First-principles data

OH-terminated m-HfO₂(1̄11) (terminal OH: 2.3 nm⁻², bridging OH: 2.3 nm⁻²), surface Hf atom (bonded to 6 O, and to N of the adsorbate; 1.5 Å below the adsorbate-free surface's top heavy atom) beside intact adsorbed SiMe3(NHSiMe3), surface coverage 0.76 nm⁻² by r2SCAN on r2SCAN+rVV10 geometries → Bader charge on Hf in the ground state 2.67 e, Bader charge of Hf with the core hole (hole charge included) 2.79 e